DFT results

r²SCAN run on a-InGaO (In:Ga = 1:2), O atom (bonded to 1 In and 2 Ga; 2.79 Å from the defect) at an O vacancy (charge 0; the missing O was bonded to 3 Ga; nearest metals Ga at 1.6 Å, Ga at 2.0 Å, Ga at 2.1 Å, In at 3.3 Å and Ga at 3.4 Å) (remark: such values missed their lab check; a learned potential made the glass; includes a lasting rearrangement of the glass) finished: ¹⁷O C_Q = -2.30 MHz, EFG tensor asymmetry = 0.21
r²SCAN run on amorphous In-Ga oxide (In:Ga = 2:1), O atom (bonded to 3 In and 1 Ga; 2.50 Å from the defect) at an O vacancy holding two H (charge 0; as two H on metals; the missing O was bonded to 4 In; nearest metals In at 2.2 Å, In at 2.2 Å, In at 2.3 Å, In at 2.4 Å and Ga at 3.7 Å) (remark: such values missed their lab check; a learned potential made the glass) finished: ¹⁷O C_Q = -2.29 MHz, EFG tensor asymmetry = 0.85
HSE06 on r2SCAN geometries run on am-In₂O₃, O atom (bonded to 3 In; 1.88 Å from the defect) at interstitial H (charge -1; as a hydroxyl; nearest metals In at 2.5 Å, In at 2.6 Å, In at 2.8 Å, In at 2.9 Å and In at 3.0 Å) (remark: such values missed their lab check; a learned potential made the glass; it may ionize in a larger cell; metals trap two of the electrons, and in HSE06 such forms are almost never as stable as charge +1; includes a lasting rearrangement of the glass; the sign means little, as η is near 1) finished: ¹⁷O C_Q = -2.46 MHz
HSE06 on r2SCAN geometries run on a-InGaZnO₄ at a low density of 5.24 g/cm³, O atom (bonded to 2 In and 2 Zn; 2.73 Å from the defect) at an O vacancy holding one H (charge -1; as H on metal; the missing O was bonded to 1 In, 1 Ga and 1 Zn; nearest metals Ga at 1.5 Å, Zn at 1.7 Å, In at 2.3 Å, Zn at 3.0 Å and Zn at 3.3 Å) (remark: such values missed their lab check; a learned potential made the glass; it may ionize in a larger cell; metals trap two of the electrons, and in HSE06 such forms are almost never as stable as charge +1; the sign means little, as η is near 1) finished: ¹⁷O C_Q = -2.19 MHz
HSE06 on r2SCAN geometries run on amorphous InGaZnO_x (In/Ga/Zn molar ratio 1/3/6), O atom (bonded to 1 Ga and 3 Zn; 3.16 Å from the defect) at interstitial H (charge -1; as a hydroxyl; nearest metals Zn at 2.2 Å, Zn at 2.4 Å, Ga at 2.4 Å, Zn at 2.7 Å and Zn at 2.8 Å) (remark: such values missed their lab check; a learned potential made the glass; metals trap two of the electrons, and in HSE06 such forms are almost never as stable as charge +1; includes a lasting rearrangement of the glass) finished: ¹⁷O C_Q = 3.34 MHz
r²SCAN run on a-GaZnO (Ga:Zn = 1:1), O atom (bonded to 1 Ga and 2 Zn at 1.80 to 1.94 Å) (the higher in coupling of 2 such), quenched sample no. 7, free of defects (remark: such values missed their lab check; a learned potential made the glass) finished: ¹⁷O C_Q = 4.48 MHz, EFG tensor asymmetry = 0.36
LAK on r2SCAN geometries run on a-InZnO (In:Zn = 2:1), O atom (bonded to 4 In; 2.99 Å from the defect) at an O vacancy (charge +2; the missing O was bonded to 4 In and 1 Zn; nearest metals Zn at 2.3 Å, In at 2.4 Å, In at 2.4 Å, In at 2.5 Å and In at 2.8 Å) (remark: such values missed their lab check; a learned potential made the glass; includes a lasting rearrangement of the glass) finished: ¹⁷O C_Q = 3.31 MHz
HSE06 on r2SCAN geometries run on amorphous InGaZnO_x (In/Ga/Zn molar ratio 2/1/2), O atom (of a hydroxyl; neighbours Ga at 1.86 Å (which has 4 O), Zn at 2.00 Å (4 O); H at 0.975 Å; 0.97 Å from the defect) at interstitial H (charge +1; as a hydroxyl; nearest metals Ga at 2.4 Å, Zn at 2.4 Å, Ga at 2.9 Å, Zn at 3.0 Å and In at 3.3 Å) (remark: such values missed their lab check; a learned potential made the glass) finished: ¹⁷O C_Q = -6.30 MHz, EFG tensor asymmetry = 0.85
r²SCAN run on amorphous InGaZnO_x (In/Ga/Zn molar ratio 1/4/1), O atom (bonded to 1 In and 2 Ga at 1.82 to 2.22 Å), quenched sample no. 7, free of defects (remark: such values missed their lab check; a learned potential made the glass; the sign means little, as η is near 1) finished: ¹⁷O C_Q = 4.51 MHz, EFG tensor asymmetry = 0.96
LAK on r2SCAN geometries run on a-InZnO (In:Zn = 5:1), O atom (bonded to 4 In; 3.36 Å from the defect) at an O vacancy (charge +2; the missing O was bonded to 3 In; nearest metals In at 2.3 Å, In at 2.4 Å, In at 2.4 Å, In at 3.2 Å and In at 3.5 Å) (remark: such values missed their lab check; a learned potential made the glass) finished: ¹⁷O C_Q = 1.79 MHz
LAK on r2SCAN geometries run on amorphous InGaZnO_x (In/Ga/Zn molar ratio 1/2/1), O atom (bonded to 1 In, 2 Ga and 1 Zn; 2.67 Å from the defect) at interstitial H (charge -1; as H on metal; nearest metals Ga at 1.6 Å, Zn at 2.1 Å, In at 2.8 Å, Zn at 3.0 Å and Zn at 3.2 Å) (remark: such values missed their lab check; a learned potential made the glass; usually not the lowest form at this charge) finished: ¹⁷O C_Q = 2.95 MHz
HSE06 on r2SCAN geometries run on a-InGaO (In:Ga = 1:5), O atom (neighbours Ga at 1.88 Å (which has 4 O), Ga at 1.92 Å (4 O), In at 2.25 Å (5 O); H at 2.25 Å; 2.25 Å from the defect) at interstitial H (charge -1; as H on metal; nearest metals Ga at 1.7 Å, In at 1.8 Å, Ga at 2.3 Å, In at 2.8 Å and Ga at 3.6 Å) (remark: such values missed their lab check; a learned potential made the glass; usually not the lowest form at this charge) finished: ¹⁷O C_Q = 6.69 MHz, EFG tensor asymmetry = 0.13